Ru in P63/mmc, cleavage through a sheet of Ta on Ru sites in the (0001) plane, 5.26 Ta per nm² or 1 per 3 primitive cells of the plane, neutral cell, cut between atomic planes 2.13 Å apart, with Ta on the relaxed surface after cleaving by r2SCAN -> Bader charge of Ta 1.16 e, shortest Ta-Ru distance 2.71 Å, height of Ta above the outermost host atom 0.16 Å
niobium nitride (NbN) in P-6m2, added Ta atom, having replaced one Nb by kick-out, that Nb pushed off its site by r2SCAN -> Bader charge of Ta 1.80 e, magnetic moment of Ta 0 μB, relaxation volume 33.4 Å³, shortest Ta-N distance 2.11 Å